Calculated properties

Task: estimate the DFT-LDA result for Al3O7P (R3m, No. 160).
Answer: ΔEf -3.10 eV per atom

Task: estimate the SevenNet-0 (machine-learned potential) result for CuIn2O4 (P4/ncc, No. 130) (lattice fixed to that of Bi2CuO4).
Answer: lowest optical phonon frequency at Γ (imaginary shown as negative) 17.41 cm^-1

Task: estimate the PBE0 result for AsAu2Cs3KP (Pm, No. 6).
Answer: computed bandgap 2.09 eV

Task: estimate the DFT (r2SCAN) result for Ba3Al2MoO9 (P-3m1).
Answer: volume per atom 12.4 Å3/atom

Q: What does DFT (r2SCAN) give for BiIn2O6Sb (R3, No. 146)?
A: The compression modulus is 50 GPa.

Q: What does DFT (PBEsol) give for GaInO3 II (uniaxial [11-20] strain of -2.25%, laterally clamped)?
A: The static dielectric constant ε0 is 12.3.

Q: What does DFT (PBEsol) give for RuPdGa2 (P4/mmm)?
A: The volume per atom is 13.7 Å3/atom.

Task: estimate the BEEF-vdW result for CdPt3 (P4/mmm, No. 123).
Answer: density of electronic states g(E) within roughly 0.2 eV on either side of the Fermi level 1.221 states/eV per atom, mean carrier speed at the Fermi energy 3.258 10⁵ m/s, Voigt–Reuss–Hill shear modulus 51.61 GPa, Young's modulus (Voigt–Reuss–Hill average) 140.4 GPa, C11 247.7 GPa and C12 102.9 GPa